| Crystal | Case | Functional | Remark | Result |
|---|---|---|---|---|
| gaseous CoCl(NMe3) | name: chloro(trimethylamine)cobalt | ωB97M-V//ωB97X-D3(BJ) | not checked against measurements | adiabatic ionization energy 7.02 eV |
| W(110) (clean surface) | ordered monolayer of the phosphonic acid C2H7O3P (R-PO(OH)2 → RPO3H* + ½ H2, R = ethyl), 3.54 molecules per nm², 1 per cell | optB88-vdW on rev-vdW-DF2 geometries | this kind of calculation missed its lab check; such changes were mostly too negative; noisy by about 0.05 eV | change in work function on coating -2.05 eV |
| F⁻ formation from gaseous SiFCl$_2$I by electron-induced ion-pair dissociation, leaving SiCl$_2$I⁺ | - | B2GP-PLYP-D3(BJ)//ωB97X-D3(BJ) | not checked against measurements | thermochemical threshold energy at 0 K 10.58 eV |
| ligand-exchange reaction Si(CH$_3$)$_3$(N(CH$_3$)$_2$) + BH$_3$ → SiH(CH$_3$)$_2$(N(CH$_3$)$_2$) + BH$_2$CH$_3$ in the gas phase | - | ωB97M-V//ωB97X-D3(BJ) | - | Eckart tunneling factor at the highest transition state (100 °C) 1; Eckart tunneling factor at the highest transition state (200 °C) 1; Eckart tunneling factor at the highest transition state (300 °C) 1; Eckart tunneling factor at the highest transition state (400 °C) 1 |
| amorphous In-Ga-Zn oxide (In:Ga:Zn = 1:1:2) | O atom (bonded to 2 In and 1 Ga at 1.83 to 2.16 Å), defect-free, quenched sample 4 | r²SCAN with semicore states | such values missed their lab check; a learned potential made the glass; the sign means little, as η is near 1 | quadrupole coupling C_Q of ¹⁷O -4.30 MHz |
| Si(100)-(2×1), with one OH and one H on each dimer, and every OH on the same side of the row | reaction O-H* + HfCl4 → O-HfCl3* + HCl, 1.18 nm² cell | rev-vdW-DF2//r²SCAN+rVV10 | r2SCAN+rVV10 missed its lab check on barriers | activation barrier (from the adsorbed state) 0.60 eV; transition-state energy (relative to the separated reactants) -0.44 eV |
| As on In's site near the interface of Al2O3 on In-terminated InAs(001) | 6.8 Å into the InAs from interface 1, the upper cation-terminated (001) face of InAs against Al2O3, at a site bonded to 4 As | HSE06 hybrid DFT | one site in one model; one charge is only metastable; this method missed its lab check; includes rebonding | vertical level above valence band of InAs (charge +2 to +1) 0.55 eV; relaxation energy after the vertical transition (charge +2 to +1) 0.08 eV; vertical level above valence band of InAs (charge +1 to +2) 0.04 eV; relaxation energy after the vertical transition (charge +1 to +2) 0.43 eV; mass-weighted displacement ΔQ between the charge states (+2/+1) 8.1 amu^½ Å |
| gas-phase reaction Mo2O2Cl6 → 2 MoOCl3 | - | r²SCAN-D4//PBE0-D3(BJ) | not checked against measurements; a ground state's spin is unsure | dissociation enthalpy at 298 K 101.0 kJ/mol |